Zr3Mn3Ge2Si, (10-10) film, about 11 Å thick (on the ordered crystal's own axes), with Sn for the outermost Ge; vdW-DF2; D(E) averaged from about 0.2 eV below to about 0.2 eV above EF: 0.882 states/eV per atom; spin polarization ratio near the Fermi energy: -22.89 %; largest local spin magnetic moment μ_spin: 2.571 μ_B
gallium(II) sulfide (space group R-3m, no. 166), ruthenium replacing sulfur, on 1 of 14 sublattice sites; HSE06; calculated E_LUMO − E_HOMO: 1.187 eV; net magnetic moment of the simulation cell (spin only): 2 μ_B; largest local spin magnetic moment μ_spin: 1.727 μ_B
Sr2LaCu9 (space group C2/m, no. 12), neutral copper vacancy (site 1 of 3), 36-site supercell; HISS; D(E) averaged from about 0.4 eV below to about 0.4 eV above EF: 0.409 states/eV per atom
Ba2VN3 (space group Cmcm), S substituting for N (6-fold site), 1 in 18; r2SCAN; substitution energy E_sub: 0.56 eV
ScNi2P2 (space group P-3m1, no. 164), zirconium replacing scandium, on 1 of 6 sublattice sites; r2SCAN; D(E) averaged from about 0.4 eV below to about 0.4 eV above EF: 0.678 states/eV per atom
FrSnTe3 (space group P-1), Pb substituting for Sn, 1 in 6; optPBE-vdW (remark: doubtful: it includes the strain energy of another functional's geometry); substitution energy E_sub: 0.30 eV
Pb8S4SeTe3 (space group P-1, no. 2), neutral lead vacancy (site 3 of 4), 32-atom supercell, elemental reference states; HSE06 (remark: doubtful: it includes the strain energy of another functional's geometry); E_f: 2.50 eV
titanium trisulfide (space group P2_1/m, no. 11), cobalt replacing titanium, on 1 of 8 sublattice sites; SOGGA (remark: doubtful: it includes the strain energy of another functional's geometry); substitution energy E_sub: 4.52 eV
Hf2S3Se (space group P21/m), sheet, 3 layers; rVV10; valence band maximum below the vacuum level: 6.12 eV
Ti4N3 (space group I4/mmm, no. 139); N12 (remark: doubtful: it includes the strain energy of another functional's geometry); formation energy per atom: -1.50 eV atom⁻¹
Ta6CoSn2 (space group P31m, no. 157), lead replacing tin, on 1 of 6 sublattice sites; HSE06 (remark: doubtful: it includes the strain energy of another functional's geometry); substitution energy E_sub: 1.18 eV
Ba7SrIr2S12 (space group R32, no. 155); PBEsol; volume per atom: 25.5 Å³ per atom